Simulation summary

Compound & Space group & Case & Theory & Result \\
\hline
beryllium mercury zinc sulfide (Be$_3$Hg$_2$ZnS$_6$) & P3m1 & - & PET-OMAD-S (machine-learned potential) & E$_f$ -0.64 eV per atom \\
Al$_2$GaB$_2$P$_5$ & Cm & uniaxial strain ε = +4.5% along [010] & PET-OMAD-S (machine-learned potential) & softest optical mode frequency at q = 0 (negative if unstable) 102.9 cm^-1 \\
Cd2PtAg & P4/mmm & - & r2SCAN meta-GGA & average volume per atom 17.8 Å³ per atom \\
strontium magnesium antimonide (SrMg$_5$Sb$_4$) & P$\bar{3}$m1 & - & r2SCAN meta-GGA & effective mass of electrons 0.34 mₑ \\